rhombohedral GaIn₆N₇ (R3̄, no. 148), Ti-for-In substitution (Ti_In), 1 in 12 by PBEsol -> near-Fermi-level density of states (DOS, window half-width ≈ 0.4 eV) 0.165 states/eV per atom
monoclinic RuMo₄Ti₃N₈ (Cm, no. 8), neutral interstitial O atom (Oᵢ), 32-atom cell by HSE06 -> near-Fermi-level density of states (DOS, window half-width ≈ 0.4 eV) 0.227 states/eV per atom